gaseous Ti(OH), name: hydroxotitanium; r²SCAN-D4//ωB97X-D3(BJ) (remark: not checked against measurements); VDE (anion) 0.62 eV
gaseous AlCl3(NHMe2), name: trichloro(dimethylamine)aluminium; PBE0-D3(BJ)//ωB97X-D3(BJ) (remark: not checked against measurements; the ion is at best metastable); VDE (anion) 1.65 eV